- Pca2₁ ZrO2 with 12.5% Al on cation sites, compensated by vacancies on 3.12% of O sites, zero pressure, one Zr28Al4O62 SQS: r2SCAN (remark: not checked against measurements; the polar phase is strongly distorted) a-axis length 5.267 Å, cell length b 5.037 Å, c-axis lattice parameter 5.073 Å
- Au-for-Se substitution in a freestanding monolayer of InSe: HSE06 q at EF = E_VBM + Eg/2 1 e, most positive thermodynamically stable charge 1 e, most negative stable charge state -1 e
- amorphous Ga2O3, Ga atom (bonded to 5 O; 2.94 Å from the defect) at an O vacancy holding one H (charge -1; as H on metal; the missing O was bonded to 3 Ga; nearest metals Ga at 1.8 Å, Ga at 1.9 Å, Ga at 2.4 Å, Ga at 3.3 Å and Ga at 3.6 Å): r2SCAN (remark: such values missed their lab check; a learned potential made the glass; metals trap two of the electrons, and in HSE06 such forms are almost never as stable as charge +1) ⁷¹Ga QCC (C_Q) 12.9 MHz, asymmetry parameter η of the electric field gradient tensor 0.29
- Mo(110)-(2×1)-O (θ = 1/2, 3-fold hollow sites), surface O atom (bonded to 3 Mo, and to Sn of the adsorbate; 0.1 Å above the adsorbate-free surface's top heavy atom; one of 2 alike) beside intact adsorbed Sn(NMe2)4, adsorbate coverage of 0.89 per nm²: RPBE ΔSCF on r2SCAN+rVV10 geometries (remark: its lab check passed, but had no case like this) O 1s XPS peak position on a Fermi-referenced binding-energy scale calibrated with one measured line 530.53 eV
- gas-phase electron-impact dissociative ionization AlH2(SiH3) + e⁻ → H⁺ + AlH(SiH3) + 2e⁻: ωB97M-V//ωB97X-D3(BJ) (remark: not checked against measurements) reaction threshold energy from thermochemistry at 0 K 16.99 eV
- gas-phase reaction Al(tBu)3 + H2O → Al(tBu)2(OH) + isobutane: CCSD(T)//PBE0-D3(BJ) (remark: not checked against measurements) molar enthalpy of reaction, Δ_rH_m, at 298 K -172.0 kJ mol⁻¹
- amorphous multicomponent oxide with In, Ga and Zn cations in a mole ratio of 4:1:1, O atom (bonded to 4 In; 3.56 Å from the defect) at an O vacancy holding one H (charge -1; as H on metal; the missing O was bonded to 3 In and 1 Zn; nearest metals Zn at 1.6 Å, In at 2.1 Å, In at 2.2 Å, In at 3.6 Å and In at 3.7 Å): r2SCAN (remark: not checked against measurements; a learned potential made the glass; it may ionize in a larger cell; metals trap two of the electrons, and in HSE06 such forms are almost never as stable as charge +1; includes a lasting rearrangement of the glass; without the cell's charged background, about 0.2 eV higher per unit of positive charge; with the core hole its sign may differ) initial-state O 1s core-level shift (CLS) from the mean O binding energy in the defect-free film -0.39 eV, O 1s BE shift (initial state only, same atom, defective minus pristine) -0.46 eV
- CH3NH2(a) → CH3(a) + NH2(a) on the (110) face of CsCl-prototype RuSi terminated by both Ru and Si: harmonic transition-state theory on r2SCAN+rVV10//rev-vdW-DF2 (remark: the same calculation in rev-vdW-DF2 missed its lab check on barriers) log10 of the forward rate constant in s⁻¹ at 200 °C -12.5, log10 of the forward rate constant in s⁻¹ at 300 °C -8.1, log10 of the forward rate constant in s⁻¹ at 400 °C -4.9, 300 °C reverse rate constant per site at unit coverages, log10(k/s⁻¹) -5.2, base-10 logarithm of the reactive sticking coefficient at 300 °C -14.3